a collision-limit estimate on PBE0-D3(BJ) run on gas-phase reaction WO3 → WO2 + O (remark: not checked against measurements) finished: log10 of an upper bound on the high-pressure rate constant in s⁻¹ (200 °C) = -46.8, log10 of an upper bound on the high-pressure rate constant in s⁻¹ (300 °C) = -35.6, log10 of an upper bound on the high-pressure rate constant in s⁻¹ (400 °C) = -27.7
a collision-limit estimate on ωB97M-V//PBE0-D3(BJ) run on the gas-phase reaction Ti(CH2SiMe3)Cl3 → TiCl3 + CH2SiMe3 (remark: not checked against measurements; unsure, as CCSD(T) disagrees) finished: log10 of an upper bound on the high-pressure rate constant in s⁻¹ (200 °C) = -4.3, log10 of an upper bound on the high-pressure rate constant in s⁻¹ (300 °C) = -0.1, log10 of an upper bound on the high-pressure rate constant in s⁻¹ (400 °C) = 2.9
a collision-limit estimate on PBE0-D3(BJ) run on gas-phase reaction MoO(NH2)4 → MoO(NH2)3 + NH2 (remark: not checked against measurements) finished: log10 of an upper bound on the high-pressure rate constant in s⁻¹ (200 °C) = -2.5, log10 of an upper bound on the high-pressure rate constant in s⁻¹ (300 °C) = 1.3, log10 of an upper bound on the high-pressure rate constant in s⁻¹ (400 °C) = 4.0
a collision-limit estimate on PBE0-D3(BJ) run on gas-phase reaction GeCl3Br → GeCl2Br + Cl (remark: not checked against measurements) finished: log10 of an upper bound on the high-pressure rate constant in s⁻¹ (200 °C) = -21.7, log10 of an upper bound on the high-pressure rate constant in s⁻¹ (300 °C) = -14.9, log10 of an upper bound on the high-pressure rate constant in s⁻¹ (400 °C) = -10.1
a collision-limit estimate on r²SCAN-D4//PBE0-D3(BJ) run on the gas-phase reaction VCl3(OiPr) → VCl3 + OiPr (remark: not checked against measurements) finished: log10 of an upper bound on the high-pressure rate constant in s⁻¹ (200 °C) = -19.1, log10 of an upper bound on the high-pressure rate constant in s⁻¹ (300 °C) = -12.4, log10 of an upper bound on the high-pressure rate constant in s⁻¹ (400 °C) = -7.6
a collision-limit estimate on PBE0-D3(BJ) run on the gas-phase reaction [ZnPh2]2 → 2 ZnPh2 (remark: not checked against measurements; the dimer is a loose pair; at the collision or kT/h limit) finished: log10 of an upper bound on the high-pressure rate constant in s⁻¹ (200 °C) = 13.0
a collision-limit estimate on r²SCAN-D4//PBE0-D3(BJ) run on gas-phase reaction Bi(SiMe3)Cl2 → BiCl2 + SiMe3 (remark: not checked against measurements) finished: log10 of an upper bound on the high-pressure rate constant in s⁻¹ (200 °C) = -4.0, log10 of an upper bound on the high-pressure rate constant in s⁻¹ (300 °C) = 0.0, log10 of an upper bound on the high-pressure rate constant in s⁻¹ (400 °C) = 2.9
a collision-limit estimate on ωB97M(2)//PBE0-D3(BJ) run on the gas-phase reaction Sr(iPrCp)2 → Sr(iPrCp) + iPrCp (remark: not checked against measurements) finished: log10 of an upper bound on the high-pressure rate constant in s⁻¹ (200 °C) = -20.2, log10 of an upper bound on the high-pressure rate constant in s⁻¹ (300 °C) = -13.0, log10 of an upper bound on the high-pressure rate constant in s⁻¹ (400 °C) = -8.0
a collision-limit estimate on ωB97M-V//PBE0-D3(BJ) run on gas-phase reaction WO2F2 → WOF2 + O (remark: not checked against measurements) finished: log10 of an upper bound on the high-pressure rate constant in s⁻¹ (200 °C) = -55.2, log10 of an upper bound on the high-pressure rate constant in s⁻¹ (300 °C) = -42.5, log10 of an upper bound on the high-pressure rate constant in s⁻¹ (400 °C) = -33.5
a collision-limit estimate on ωB97M(2)//PBE0-D3(BJ) run on the gas-phase reaction SiCl2(OH2) → SiCl2 + H2O (remark: not checked against measurements) finished: log10 of an upper bound on the high-pressure rate constant in s⁻¹ (200 °C) = 11.9, log10 of an upper bound on the high-pressure rate constant in s⁻¹ (300 °C) = 12.7
a collision-limit estimate on ωB97M-V//PBE0-D3(BJ) run on gas-phase reaction GaMe3(OH2) → GaMe3 + H2O (remark: not checked against measurements; at the collision or kT/h limit) finished: log10 of an upper bound on the high-pressure rate constant in s⁻¹ (400 °C) = 13.1
a collision-limit estimate on ωB97M(2)//PBE0-D3(BJ) run on the gas-phase reaction SiH3(NHMe) → SiH3 + NHMe (remark: not checked against measurements) finished: log10 of an upper bound on the high-pressure rate constant in s⁻¹ (200 °C) = -26.5, log10 of an upper bound on the high-pressure rate constant in s⁻¹ (300 °C) = -18.7, log10 of an upper bound on the high-pressure rate constant in s⁻¹ (400 °C) = -13.2
a collision-limit estimate on PBE0-D3(BJ) run on gas-phase reaction GeH3(SMe) → GeH3 + SMe (remark: not checked against measurements) finished: log10 of an upper bound on the high-pressure rate constant in s⁻¹ (200 °C) = -15.5, log10 of an upper bound on the high-pressure rate constant in s⁻¹ (300 °C) = -9.7, log10 of an upper bound on the high-pressure rate constant in s⁻¹ (400 °C) = -5.7
a collision-limit estimate on ωB97M-V//PBE0-D3(BJ) run on the gas-phase reaction Cu(nacnac)(vtms) → Cu(nacnac) + SiMe3(vinyl), nacnac: N,N'-dimethyl-2,4-pentanediiminato, vtms: vinyltrimethylsilane (remark: not checked against measurements) finished: log10 of an upper bound on the high-pressure rate constant in s⁻¹ (200 °C) = 5.1, log10 of an upper bound on the high-pressure rate constant in s⁻¹ (300 °C) = 7.7, log10 of an upper bound on the high-pressure rate constant in s⁻¹ (400 °C) = 9.5
a collision-limit estimate on ωB97M(2)//PBE0-D3(BJ) run on gas-phase reaction SnCl3(NH2) → SnCl2(NH2) + Cl (remark: not checked against measurements) finished: log10 of an upper bound on the high-pressure rate constant in s⁻¹ (200 °C) = -22.4, log10 of an upper bound on the high-pressure rate constant in s⁻¹ (300 °C) = -15.6, log10 of an upper bound on the high-pressure rate constant in s⁻¹ (400 °C) = -10.7
a collision-limit estimate on ωB97M(2)//PBE0-D3(BJ) run on the gas-phase reaction GaF(OH)2 → Ga(OH)2 + F (remark: not checked against measurements) finished: log10 of an upper bound on the high-pressure rate constant in s⁻¹ (200 °C) = -40.2, log10 of an upper bound on the high-pressure rate constant in s⁻¹ (300 °C) = -30.2, log10 of an upper bound on the high-pressure rate constant in s⁻¹ (400 °C) = -23.2